DFT results

1. Ta in fcc Ir (at the Σ3 (111)[1$\bar{1}$0] coherent twin STGB), substitutional at Ir site, 3.12 solute atoms/nm²: LAK + Landauer transport (remark: the same calculation in r2SCAN missed its lab check on pure metals' clean boundaries; may not be converged) specific resistance added to the clean boundary's 0.227 fΩ m², specific resistance 0.327 fΩ m², mean electron reflection probability 37.7 %, Landauer conductance per area 1.155 ×10¹⁵ S/m²
2. H at the Σ3 (112)[1-10] symmetric tilt grain boundary (coherent twin) in bcc W, interstitial, 8.13 solute atoms per nm²: PBEsol with spin–orbit coupling + Landauer transport (remark: the same calculation in r2SCAN missed its lab check on pure metals' clean boundaries; may not be converged) specific resistance added to the clean boundary's 0.010 fΩ m², specific resistance 1.20 fΩ m², mean electron reflection probability 48.4 %, Landauer conductance per area 0.4026 ×10¹⁵ S/m²